Calculated properties

Calculations on substitutional defect Al_Sn in an unsupported 1T-SnS2 sheet one monolayer thick with dielectric-dependent range-separated hybrid r2SCAN (remark: such values missed their lab check) yield a (+1/-1) thermodynamic transition level above the valence band edge of 1.49 eV, a (+1/-1) thermodynamic transition level below the conduction band edge of 2.09 eV and a position of the +1/-1 defect transition level relative to E_vac of -6.53 eV. Calculations on the gas-phase dissociative electron attachment e⁻ + Sn(OH)(dmamp) → Sn(OH)⁻ + dmamp (dmamp: 1-dimethylamino-2-methyl-2-propoxo) with ωB97M-V//ωB97X-D3(BJ) (remark: not checked against measurements) yield a thermodynamic energy threshold E_thr at 0 K of 3.42 eV. Calculations on the gas-phase reaction TeH(iPr) → TeH + iPr with a collision-limit estimate on ωB97M-V//PBE0-D3(BJ) (remark: not checked against measurements; spin-orbit coupling is treated only roughly) yield a maximum possible log10 k∞ at 200 °C, k∞ in s⁻¹ of -3.9, a maximum possible log10 k∞ at 300 °C, k∞ in s⁻¹ of -0.2 and a maximum possible log10 k∞ at 400 °C, k∞ in s⁻¹ of 2.5. With optB88-vdW//rev-vdW-DF2, we obtain for NbF3 on Si-terminated NbSi2(10-12) (remark: the same calculation in rev-vdW-DF2 missed its lab check on binding energies; the surface itself rearranges; some starts fell apart, so it may be short-lived) a free energy of adsorption with harmonic vibrational contributions at 200 °C and 10 Pa of -1.92 eV, a free energy of adsorption with harmonic vibrational contributions at 300 °C and 10 Pa of -1.62 eV and a free energy of adsorption with harmonic vibrational contributions at 400 °C and 10 Pa of -1.33 eV. With r2SCAN+rVV10, we obtain for the etch step (*O)3ZrF + HCl(g) → (*O)2ZrClF···*OH (HCl adding across the Zr-O back bond; Zr in place of the reacting Si atom) on (101)-oriented α-cristobalite SiO2 with 4.9 single surface silanol groups per square nanometer (computational cell spanning 1.63 nm² in the surface plane) (remark: charges from the smooth valence density) a net Bader charge on the atoms originating from the gas at the transition state of -0.03 e and a net Bader charge on the atoms originating from the gas, with the products adsorbed of 0.01 e. With B2GP-PLYP-D3(BJ)//ωB97X-D3(BJ), we obtain for the dissociation of an isolated AcOH molecule into OAc and H⁻ upon capture of a free electron (parent molecule: acetic acid) (remark: not checked against measurements) a thermodynamic energy threshold E_thr at 0 K of 4.01 eV. Calculations on decomposition of surface-bound cyclo[C(C(C)(CH2))CHCHCCHCH] to adsorbed cyclo[C(C(C)(CH))CHCHCCHCH] and adsorbed H over Ru(10-11) with rev-vdW-DF2 (remark: not checked against measurements) yield a reaction energy with each species adsorbed separately of -0.03 eV. Calculations on a surface Al atom (bonded to 5 O, and to F of the adsorbate; 2.1 Å below the adsorbate-free surface's top heavy atom) beside intact adsorbed CH2F2 on OH-terminated amorphous Al2O3 (7.2 OH nm⁻²) (adsorbed at an areal density of 0.90/nm²) with PBEsol ΔSCF on r2SCAN+rVV10 geometries (remark: its lab check passed, but had no case like this; one small patch, and a learned potential made the glass; the surface is metastable, as it has a lower form) yield an Al 2p3/2 BE shift from the substrate signal of 0.87 eV. Calculations on the gas-phase dissociation MoO2Cl(OMe)⁺ → MoO2(OMe) + Cl⁺ with ωB97M-V//ωB97X-D3(BJ) (remark: not checked against measurements) yield a D(0 K) of 6.44 eV. With r2SCAN, we obtain for the Rh(111)/Si-terminated 3C-SiC(111) coincidence interface containing S (one impurity atom per 0.75 nm², near-coincidence match of 4:3 surface cells, in-plane rotation 30°, misfit accommodated by straining SiC 0.7% and 0.7%) (remark: not checked against measurements; an idealized interface, with no sites tried inside the SiC; the conductor would break within itself first) a surface segregation energy, substitutional solute in bulk Rh to the Rh fracture surface, negative if bound of -3.51 eV. Calculations on Cu substituting for Ir at the Σ3 (111)[1-10] symmetric tilt grain boundary in CsCl-type IrAl (one solute atom per 0.62 nm²) with RPBE (remark: not checked against measurements; the fracture surfaces are metastable) yield a ΔW_sep per solute atom (Rice-Wang), solute at the most stable site of either fracture surface, negative for embrittlement of -1.28 eV. Calculations on an O atom (bonded to 2 In and 1 Ga; 3.59 Å from the defect) at an O vacancy holding two H (charge +2; as one H on metal and a hydroxyl; the missing O was bonded to 3 In and 1 Zn; nearest metals In at 1.8 Å, Zn at 2.0 Å, In at 2.4 Å, In at 2.6 Å and Ga at 3.5 Å) in a-InGaZnO4 with LAK on r2SCAN geometries (remark: such values missed their lab check; a learned potential made the glass; includes a lasting rearrangement of the glass) yield a ¹⁷O quadrupole coupling C_Q (eQV_zz/h) of 5.45 MHz.